First-principles data

crystal	symmetry	case	expt.	functional	remark	result
tetragonal NbP(110)	I41md, tetragonal	4.7 Å thick layer	-	GGA-PBEsol	-	surface energy per unit area 2.30 J m⁻²
cubic ordered AuAl0.5Ga1.5	Pn-3m, cubic	-	-	r²SCAN	-	mass density 9.443 g/cm^3; average nearest-neighbor distance ⟨dNN⟩ 2.620 Å; unit cell dimension a 6.051 Å; mean bond length at the Al site for 4-fold coordination 2.620 Å; mean bond length at the Ga site for 4-fold coordination 2.620 Å
NbCoPb	F-43m	-	-	GGA-PBEsol	-	calculated direct band gap 1.290 eV
trigonal Mn2ZnTe3	P-3m1, trigonal	neutral Zn vacancy (VZn), pure-element reservoirs, 24-atom supercell	-	GGA-PBE	doubtful: it includes the strain energy of another functional's geometry	formation energy -0.54 eV
rhombohedral ordered Na0.5Li0.5TaO3	R3, rhombohedral	-	-	GGA-PBEsol	-	transverse elastic wave velocity in the polycrystal 3.382 km s⁻¹; θD from the mean sound velocity 496.2 K
orthorhombic AuCu(100)	Pmmn, orthorhombic	8.4 Å thick layer	-	LDA	doubtful: it includes the strain energy of another functional's geometry	surface energy per unit area 1.71 J m⁻²
trigonal HfOTe	P3m1, trigonal	N atom occupying an O lattice site (NO), dopant: N, 11.1%	-	GGA-PBEsol	-	near-Fermi-level density of states (DOS, window half-width ≈ 0.4 eV) 0.222 states/eV per atom
Mn2P	P-62m	-	a = 6.081, c = 3.46 Å (Fe2P type, Mn-rich limit)	GGA-PBE	-	unit cell dimension a 6.086 Å; c-axis lattice parameter 3.269 Å